Simulation summary

Q: What does HSE06 give for a Si vacancy with added 3 H near the interface of pseudomorphic Si0.75Ge0.25 on Si(001) (3.4 angstroms inside the Si0.75Ge0.25 from interface 1) (remark: one site in one model)?
A: The net spin polarization N↑ − N↓ in charge state -1 is 0.00 μ_B.

Q: What does HSE06 give for an As dangling bond (backed by two Ga) with added OH near the interface of Al2O3 on As-terminated GaAs(001) (0.7 Å deep in GaAs, interface 1, top As-terminated GaAs(001)/Al2O3 interface) (remark: one site in one model; the passivant doesn't stay bonded at the defect; the defect moves or rebonds away from this site)?
A: The net spin polarization N↑ − N↓ in charge state 0 is 0.00 μ_B.

Q: What does HSE06 give for oxygen vacancy near the HfO2/Ge(001) interface (0.4 Å into the amorphous HfO2 from interface 1, the upper (001) face of Ge against HfO2, at a site bonded to 2 Ge + 1 Hf) (remark: one site in one model; a broken-symmetry spin state)?
A: The net spin polarization N↑ − N↓ in charge state +2 is 0.00 μ_B, the closest Ge···Hf approach across the vacancy at charge state +2 is 4.07 Å and the largest atomic Hirshfeld spin population, on Ge, charge state +2 is 0.40 μ_B.

Q: What does HSE06 give for a Si dangling bond (backed by one Ge, one O and one Si) with added OH near the interface of SiO2 on Si0.5Ge0.5(001) strained to Si (0.7 angstroms inside the Si0.5Ge0.5 from interface 2) (remark: one site in one model)?
A: The net spin polarization N↑ − N↓ in charge state 0 is 0.00 μ_B.

Task: estimate the HSE06 result for S-decorated O vacancy near the interface of amorphous HfO2 on amorphous SiO2 (distance from interface 1 into the amorphous HfO2: 1.2 Å) (remark: one site in one model; the defect moves or rebonds away from this site).
Answer: net spin polarization N↑ − N↓ in charge state +4 0.00 μ_B, distance from the S atom to its nearest bonded neighbor, O, in the +4 charge state 1.567 Å and IAO-based partial atomic charge on S at total charge +4 0.88 e

Task: estimate the RPBE-D3(0) on r2SCAN+rVV10 geometries result for one NO molecule on free-standing monolayer 1H-MoS2 with a vacancy of one Mo and all its six S neighbours (in its physisorption well) (remark: the molecule can also react with the sheet).
Answer: total m_spin 6.72 μ_B

Task: estimate the HSE06 result for N interstitial near the amorphous Al2O3/amorphous InGa3Zn2O8 interface (0.7 Å into the amorphous InGa3Zn2O8 from interface 2, bonded to 1 In + 2 O at charge +3, bonded to 1 Ga + 1 O + 2 Zn at charge -1) (remark: one site in one model).
Answer: net spin polarization N↑ − N↓ in charge state 0 1 μ_B, distance from the N atom to its nearest bonded neighbor, O, in the 0 charge state 1.335 Å, IAO-based partial atomic charge on N at total charge 0 -0.32 e and largest atomic Hirshfeld spin population, on N, charge state 0 0.61 μ_B

Task: estimate the HSE06 result for O interstitial near the amorphous La2O3/amorphous SiO2 interface (at a depth of 3.2 Å in amorphous La2O3 from interface 1, bonded to 4 La + 1 O for q = +2 and to 4 La for q = -2) (remark: one site in one model; the defect moves or rebonds away from this site).
Answer: net spin polarization N↑ − N↓ in charge state 0 0.00 μ_B, distance from the O atom to its nearest bonded neighbor, La, in the 0 charge state 2.263 Å and IAO-based partial atomic charge on O at total charge 0 -0.74 e

Task: estimate the HSE06 result for a V_N–Cl pair near the SiO2/GaN(1-100) heterointerface (0.5 angstroms inside the GaN from interface 1) (remark: one site in one model; its depth differs with its charge).
Answer: net spin polarization N↑ − N↓ in charge state +1 1 μ_B, distance from the Cl atom to its nearest bonded neighbor, Si, in the +1 charge state 2.154 Å, IAO-based partial atomic charge on Cl at total charge +1 -0.10 e and largest atomic Hirshfeld spin population, on Ga, charge state +1 0.28 μ_B

Q: What does HSE06 give for O interstitial near the amorphous HfO2/amorphous InGaZn4O7 interface (within amorphous HfO2, 0.1 Å off interface 2, attached to 1 O in charge state q = +2, to 2 Hf and 1 In in charge state q = -2) (remark: one site in one model; the defect moves or rebonds away from this site; its depth differs with its charge)?
A: The net spin polarization N↑ − N↓ in charge state -1 is 1 μ_B, the distance from the O atom to its nearest bonded neighbor, Hf, in the -1 charge state is 2.073 Å, the IAO-based partial atomic charge on O at total charge -1 is -0.81 e and the largest atomic Hirshfeld spin population, on O, charge state -1 is 0.55 μ_B.

Q: What does HSE06 give for an O-vacancy–2H complex near the interface of an orthorhombic Hf0.5Zr0.5O2(100) layer on amorphous Al2O3 (distance from interface 1 into the amorphous Al2O3: 0.0 Å) (remark: one site in one model)?
A: The net spin polarization N↑ − N↓ in charge state +1 is 1 μ_B and the largest atomic Hirshfeld spin population, on Zr, charge state +1 is 0.38 μ_B.

Q: What does HSE06 give for an F-containing As vacancy near the interface of Al2O3 on an In-terminated InAs(001) surface (2.0 Å into InAs from interface 1 (cation-terminated top (001) face of InAs, in contact with Al2O3)) (remark: one site in one model; its depth differs with its charge)?
A: The net spin polarization N↑ − N↓ in charge state +1 is 1 μ_B, the distance from the F atom to its nearest bonded neighbor, In, in the +1 charge state is 2.193 Å, the IAO-based partial atomic charge on F at total charge +1 is -0.55 e and the largest atomic Hirshfeld spin population, on In, charge state +1 is 0.45 μ_B.

Task: estimate the HSE06 result for an H-containing Si vacancy near the interface of Si3N4 on (001) Si (at a depth of 3.8 Å in the Si from interface 1) (remark: one site in one model; a broken-symmetry spin state).
Answer: net spin polarization N↑ − N↓ in charge state -1 0.00 μ_B, distance from the H atom to its nearest bonded neighbor, Si, in the -1 charge state 1.493 Å, IAO-based partial atomic charge on H at total charge -1 -0.08 e and largest atomic Hirshfeld spin population, on Si, charge state -1 -0.47 μ_B

Q: What does HSE06 give for Zn on Hf's site near the interface of amorphous HfO2 on amorphous In3GaZn2O8 (0.1 Å into the amorphous In3GaZn2O8 from interface 1, at a site bonded to 6 O) (remark: one site in one model)?
A: The net spin polarization N↑ − N↓ in charge state -1 is 1 μ_B, the distance from the Zn atom to its nearest bonded neighbor, O, in the -1 charge state is 1.994 Å, the IAO-based partial atomic charge on Zn at total charge -1 is 1.52 e and the largest atomic Hirshfeld spin population, on O, charge state -1 is 0.57 μ_B.

Task: estimate the HSE06 result for a regular As-As bond with added 2 F near the interface of Al2O3 on As-terminated In0.5Ga0.5As(001) (1.2 Å into the In0.5Ga0.5As from interface 1, the upper As-terminated (001) face of In0.5Ga0.5As against Al2O3) (remark: one site in one model; the passivant doesn't stay bonded at the defect).
Answer: net spin polarization N↑ − N↓ in charge state +1 1 μ_B and largest atomic Hirshfeld spin population, on As, charge state +1 0.22 μ_B

Q: What does HSE06 give for interstitial O near the interface of amorphous Al2O3 on β-Ga2O3(-201) (3.1 Å into the amorphous Al2O3 from interface 1, bonded to 2 Al + 1 O at charge +2, bonded to 3 Al at charge -2) (remark: one site in one model; its depth differs with its charge)?
A: The net spin polarization N↑ − N↓ in charge state +2 is 0.00 μ_B, the shortest bond length of the O atom, to O, charge state +2 is 1.428 Å and the IAO-based partial atomic charge on O at total charge +2 is -0.41 e.

Task: estimate the HSE06+D3(BJ) result for an O vacancy near the interface of a-HfO2 on ML WS2 (a-HfO2 side, 4.3 Å from interface 2, site with 4 Hf nearest neighbors) (remark: one site in one model).
Answer: net spin polarization N↑ − N↓ in charge state +1 1 μ_B, shortest Hf–Hf internuclear distance across the vacancy with defect charge q = +1 3.08 Å and largest atomic Hirshfeld spin population, on Hf, charge state +1 0.27 μ_B

Q: What does HSE06-D3(BJ) on r2SCAN+rVV10 geometries give for one bromine atom on free-standing monolayer hexagonal BN with a B monovacancy whose 3 surrounding atoms are replaced by O (permeation TS) (remark: bonds of the sheet break open)?
A: The total m_spin is 1 μ_B and the calculated band gap at Γ for a periodic sheet of 71 atoms is 2.77 eV.

Task: estimate the HSE06 result for a Ge dangling bond (backed by two Ge and one Si) with added OH near the interface of SiO2 on relaxed Si0.25Ge0.75(001) (0.5 angstroms inside the Si0.25Ge0.75 from interface 2) (remark: one site in one model).
Answer: net spin polarization N↑ − N↓ in charge state 0 0.00 μ_B

Task: estimate the HSE06 result for near-interface N vacancy in Si3N4/GaN(1-100) (a-Si3N4 side, 4.1 Å from interface 2, site with 3 Si nearest neighbors) (remark: one site in one model).
Answer: net spin polarization N↑ − N↓ in charge state +1 0.00 μ_B and shortest Si–Si internuclear distance across the vacancy with defect charge q = +1 2.47 Å

Task: estimate the HSE06 result for tungsten substituting for gallium near the interface of amorphous HfO2 on amorphous InGa3Zn2O8 (a-InGa3Zn2O8 side, 0.9 Å from interface 2, site with 4 O nearest neighbors) (remark: one site in one model; a charge may be bound only by the small cell).
Answer: net spin polarization N↑ − N↓ in charge state -1 0.00 μ_B, distance from the W atom to its nearest bonded neighbor, O, in the -1 charge state 1.799 Å and IAO-based partial atomic charge on W at total charge -1 1.33 e

Task: estimate the HSE06 result for a V_N–S pair near the Al2O3/GaN(0001) heterointerface (depth 1.5 Å in the GaN, Ga-polar (0001) face against Al2O3, interface 1) (remark: one site in one model).
Answer: net spin polarization N↑ − N↓ in charge state +1 0.00 μ_B, distance from the S atom to its nearest bonded neighbor, Ga, in the +1 charge state 2.234 Å and IAO-based partial atomic charge on S at total charge +1 -0.13 e

Q: What does r2SCAN+rVV10 give for one Br atom on unsupported pristine monolayer MoS2 in the 1H phase (permeation TS) (remark: bonds of the sheet break open; new bonds form within the sheet; the top may be in a higher spin state)?
A: The total m_spin is 1 μ_B.

Q: What does HSE06 give for C_O-H complex near the a-Al2O3/a-InGaZnO4 interface (distance from interface 1 into the amorphous InGaZnO4: 2.8 Å) (remark: one site in one model; its depth differs with its charge)?
A: The net spin polarization N↑ − N↓ in charge state +3 is 0.00 μ_B.